Random substitution of tungsten by niobium in cubic W (No. 229) (c = 6.0/100 per lattice site) was studied in DFT-PBEsol, where its minimum interatomic distance r_min for Nb-Nb pairs equals 2.74 Å, its d_min(Nb–W) equals 2.71 Å and its minimum interatomic distance r_min for W-W pairs equals 2.68 Å.